DFT results

When the reaction Cu* + Hhfac(g) → Cu(hfac)* + H* (on O) at a top Cu atom (originally bonded to 1 O) on bare (111) facet of Cu<sub>2</sub>O (1.24 nm^2 surface supercell) is calculated with RPBE//r2SCAN+rVV10 (remark: not checked against measurements), the reaction energy of the ligand's uptake is -0.04 eV.